Simulation summary

Crystal  Symmetry  Functional  Remark  ⟨d⟩ from the Pt site to its 12 NNs [angstrom]
Zn4Pt4MgLi3  Cm  r2SCAN  -  2.701
Ni3Pt2Co2  Cm  r2SCAN  -  2.587
Ni2Pt2Ge3Si  Pm  r2SCAN  -  2.823
PtCo4Mn  P2/m  r2SCAN  -  2.627
ZnPtCu3  C2/c  r2SCAN  -  2.623
Pt3Cu3Co2  Pm  PBEsol  -  2.638
Pt6Co2FeMn  P21/m  PBEsol  not the ground state  2.695
FeCo3Pt3  Cm  PBEsol  -  2.656